DFT results

## single Br atom on free-standing graphene with a six-atom, one-ring hole whose 6 edge atoms are each terminated by one H
r²SCAN+rVV10 results
remark: the atom probably desorbs more easily than it passes
zero-point-energy correction to the through-sheet barrier measured from the adsorption minimum: 0.01 eV

## non-crystalline In–Ga–Zn oxide with [In]:[Ga]:[Zn] = 1:3:6, Zn atom (bonded to 4 O; 2.59 Å from the defect) at interstitial H (charge +1; as a hydroxyl; nearest metals Zn at 2.5 Å, Zn at 2.5 Å, Zn at 2.6 Å, Ga at 3.1 Å and In at 3.6 Å)
LAK on r²SCAN geometries results
remark: such values missed their lab check; a learned potential made the glass; includes a lasting rearrangement of the glass
zinc-67 quadrupolar coupling C_Q: 15.3 MHz

## CuAl (space group C2/m), F at a vacancy of Cu near Cu on Al's site, replacing one 2d Al atom, cell with β = 125°
PBEsol + defect scattering theory results
remark: not checked against measurements; another form has nearly the same energy
direction-averaged residual resistivity per atomic percent in the dilute limit: 19.6 μΩ cm per at.%

## fluorinated rutile SnO2(110), with 4.7 terminal F and 4.7 bridging F per nm², band of the symmetric Sn-F stretch of F bonded to two Sn (6 modes per cell), lateral cell size 1.3 nm²
rev-vdW-DF2 results
average bond length for the stretching mode: 2.106 Å

## CoSi (space group P213), H migration by the interstitial mechanism, no tunneling
RPBE + harmonic transition-state theory on rescaled r²SCAN geometries and vibrations results
remark: not checked against measurements; one hop wasn't confirmed by a DFT saddle, so a barrier may be higher
log10 of the diffusion coefficient in m²/s at 100 °C: -17.9
log10 of the diffusion coefficient in m²/s at 400 °C: -12.5
log10 of the diffusion coefficient in m²/s at 800 °C: -10.0
effective activation energy of diffusivity, −kB d(ln D)/d(1/T), at 400 °C: 0.90 eV
log₁₀[D₀/(m² s⁻¹)] at 400 °C: -5.8

## non-crystalline In–Ga–Zn oxide with [In]:[Ga]:[Zn] = 1:3:2, O atom (bonded to 2 Ga and 1 Zn; to 2 Ga and 2 Zn without the defect; 2.27 Å from the defect) at an O vacancy holding two H (charge +2; as one H on metal and a hydroxyl; the missing O was bonded to 2 Ga and 2 Zn; nearest metals Zn at 1.5 Å, Ga at 1.9 Å, Zn at 2.2 Å, Ga at 2.3 Å and Ga at 3.3 Å)
HSE06 on r²SCAN geometries results
remark: such values missed their lab check; a learned potential made the glass; the sign means little, as η is near 1
C_Q (e²qQ/h) of ¹⁷O: 5.24 MHz

## Cu (space group Fm-3m), randomly placed Rh atoms on Cu sites, 2.9 per 100 lattice sites
r²SCAN on PBEsol geometries results
approx. Cu share of PDOS(EF): 88 %
approx. Rh share of PDOS(EF): 12 %

## gas-phase dissociative ionization e⁻ + ScEt2(NH2) → ScEt(NH2)⁺ (rearranged) + C2H5 + 2 e⁻
B2GP-PLYP-D3(BJ)//ωB97X-D3(BJ) results
remark: not checked against measurements
reaction threshold energy from thermochemistry at 0 K: 8.36 eV